Computed values

Within DD-PBE0 on HSE06 geometries, the B–Al complex (B(C)–Al(C)) in cubic diamond (C) (charge +1, spin 1/2, about Cs symmetry, nucleus: C with 4 C at 1.50 to 1.56 Å, 1.5 Å from the atom with the most spin, mean of 2 alike) (remark: probably depends on the cell's size) is found to have an isotropic ¹³C hyperfine coupling a of -6.11 MHz, an axial ¹³C hyperfine coupling b (A∥ = a + 2b) of 3.34 MHz and a net spin on the atom (in its Voronoi cell) of 0.017 electrons. Within PBEsol on HSE06 geometries, Cl on C's site next to Ga on Si's site in 4H-SiC (space group P63mc) (4H polytype, charge +1, spin 1/2, on the hexagonal site of C and the hexagonal site of Si, about Cs symmetry, nucleus: C with 4 Si at 1.88 to 1.90 Å, 4.39 Å from the atom with the most spin) is found to have an isotropic ¹³C hyperfine coupling a of 16.8 MHz, an axial ¹³C hyperfine coupling b (A∥ = a + 2b) of 1.64 MHz and a net spin on the atom (in its Voronoi cell) of 0.016 electrons.